crystal & symmetry & case & functional & remark & E$_{form}$ [eV] \\
\hline
Ba$_4$Ca$_3$Mg & P4/mmm, tetragonal & neutral H interstitial ($\mathrm{H_{i}}$), pure-element reservoirs, 32-atom supercell & MACE-MPA-0 (machine-learned potential) & doubtful: it relaxed to a cell whose proportions differ from the given one's by over 8% & -0.8 \\
Ni$_6$SiS$_2$ & I4mm, tetragonal & neutral B interstitial ($\mathrm{B_{i}}$), pure-element reservoirs, 36-atom supercell & r²SCAN+rVV10 & doubtful: it includes the strain energy of another functional's geometry & 0.4 \\
ordered Hf$_{0.5}$Ti$_{1.5}$CN & P4/mmm, tetragonal & neutral vacant N site (VN) (next to 6 Ti), pure-element reservoirs, 32-atom supercell & GGA-PBEsol & - & 2.5 \\
Zr$_6$CoSi$_2$ & P31m, trigonal & neutral vacant Si site (VSi), pure-element reservoirs, 27-atom supercell & HSE & doubtful: it includes the strain energy of another functional's geometry & 3.8 \\
Hf5Ga2N3 & R-3m & neutral Ga vacancy, 40-atom cell, from the pure elements & r²SCAN+SOC & doubtful: it includes the strain energy of another functional's geometry & 2.9 \\
Ga$_4$Al$_4$N$_7$P & Cm, monoclinic & neutral P on the Ga site (PGa) (site 3 of 4), pure-element reservoirs, 32-atom supercell & r²SCAN+D4 & doubtful: it includes the strain energy of another functional's geometry & 3.6 \\
Ba$_2$CuWO$_6$ & I4/mmm, tetragonal & neutral vacant Ba site (VBa), pure-element reservoirs, 30-atom supercell & r²SCAN & - & 9.2 \\
NiCu$_2$ & P$\bar{3}$m1, trigonal & neutral vacant Ni site (VNi), 27-atom cell, Cu-rich growth conditions & r²SCAN & - & 1.5 \\
Zn$_6$STe$_5$ & Pm, monoclinic & neutral Zn self-interstitial ($\mathrm{Zn_{i}}$), pure-element reservoirs, 24-atom supercell & GGA-PBEsol & - & 2.1 \\
In2AlAsSb2 & Pm & neutral Al-on-As antisite (next to 2 Al and 2 In), 24-atom cell, from the pure elements & GGA-PBEsol & doubtful & 2.0 \\
IrCo$_3$Si$_2$ & Pmc2$_1$, orthorhombic & neutral O interstitial ($\mathrm{O_{i}}$), pure-element reservoirs, 24-atom supercell & LDA & doubtful: it includes the strain energy of another functional's geometry & 1.1 \\
Ba$_4$SrSn$_3$O$_{12}$ & Im$\bar{3}$m, cubic & neutral H interstitial ($\mathrm{H_{i}}$), pure-element reservoirs, 40-atom supercell & MS1 & doubtful: it includes the strain energy of another functional's geometry & -1.3 \\